First-principles data

r2SCAN with HSE06 band edges gives a cerium-on-magnesium substitution in MgGa2GeN4 [I-42m] (remark: further charges may be stable) a transition level above valence band (+2/+1) of 1.61 eV and a transition level below conduction band (+2/+1) of 1.81 eV.
r2SCAN with HSE06 band edges gives a barium self-interstitial in Ba3Sr4O7 [Immm] (remark: further charges may be stable) a unpaired electrons (charge +2) of 0.00, a unpaired electrons (charge +1) of 1 and a unpaired electrons (charge 0) of 0.00.
r²SCAN gives a (10-10)-oriented surface of GdZnGa [P6_3/mmc] (terminated by ZnGa over 2 Gd) an outer atoms move out from slab middle (Zn) of 0.07 Å and an outer atoms move out from slab middle (Ga) of -0.01 Å.
r2SCAN+U gives a (102)-oriented surface of MnFe(BO3)2 [P-1] (terminated by O over O and MnFeB2O2, from the bulk band edges) an ionization potential of 6.63 eV.
r²SCAN gives the (001) surface of B-Ta2O5 [C2/c] (ending in O over O, from the bulk band edges) an ionization potential of 8.26 eV.
r2SCAN with HSE06 band edges predicts that S on N's site in wurtzite InN [P63mc] (remark: further charges may be stable; Its formation energy is below zero at every Fermi level, so either the crystal takes up this defect in bulk, or a competing phase that would limit it isn't listed) has a transition level above valence band (+1/0) of 0.67 eV and a transition level below conduction band (+1/0) of 0.00 eV.
HSE06 predicts that a (001)-oriented surface of AgB4O6F [C2] (terminated by F over B, from the bulk band edges) has an electron affinity of 3.19 eV.
As measured, Pb2O3 (P21/c) has a formation enthalpy of -491.7 kJ/mol (298 K). r²SCAN gives Pb2O3 [P2_1/c] a formation energy of -1.10 eV per atom.